DFT results

When rhombohedral potassium rhodium selenide KRhSe2 in No. 160 is calculated with PET-OMAD-S (machine-learned potential), the V/N is 22 Å³/atom.

We ran HSE06 on orthorhombic cesium rubidium arsenide CsRbAs3 in No. 69 and found that its V/N is 39 Å³/atom.

When tetragonal scandium manganese sulfide ScMnS2 in No. 123 is calculated with PBEsol, the V/N is 17 Å³/atom.

We ran r2SCAN+SOC on cubic Ca-La-Cu-Ga compound CaLaCuGa in No. 216 and found that its V/N is 25 Å³/atom.